formula	system	functional	remark	result
hydroxylated ($\bar{1}$11) surface of monoclinic HfO$_2$ with 2.3 terminal and 2.3 bridging OH groups per nm²	surface O atom (bonded to Mo of the adsorbate; accepting an H bond from O; 1.4 Å above the adsorbate-free surface's top heavy atom) beside the adsorbed product of the step O-H* + MoF6 → O-MoF5* + HF, adsorbate coverage of 0.76 per nm²	r2SCAN+rVV10	the product may have lower forms	bond length O-Mo (to the adsorbate) 1.67 Å; hydrogen-bond length from H to its acceptor (accepted from O) 1.96 Å
bare Ru(0001) surface	O atom (in ClMoO2; bonded to Mo, and to Ru of the surface; one of 2 alike) of the adsorbed product of the step MoO2Cl2 → MoO2Cl* + Cl*, adsorbate coverage of 0.99 per nm²	r2SCAN+rVV10	the product may have lower forms	bond length O-Mo 1.78 Å; bond length O-Ru (to the surface) 2.06 Å; height above the adsorbate-free surface's top heavy atom 2.1 Å
bare Mo(110)	O atom (in Cl3MoO; bonded to Mo) of the adsorbed product of the step MoOCl4 → MoOCl3* + Cl*, coverage 0.89 per nm²	r2SCAN+rVV10	the product may have lower forms	bond length O-Mo 1.69 Å; height above the adsorbate-free surface's top heavy atom 3.4 Å
hydroxylated hexagonal La2O3(0001), with 10.0 OH per nm²	O atom (in ClMoO2; bonded to Mo) of the adsorbed product of the step O-H* + MoO2Cl2 → O-MoO2Cl* + HCl, coverage 0.83 per nm²	r2SCAN+rVV10	one of several forms of this termination; the surface is metastable, as it has a lower form; the product may have lower forms	bond length O-Mo 1.70 Å; height above the adsorbate-free surface's top heavy atom 2.0 Å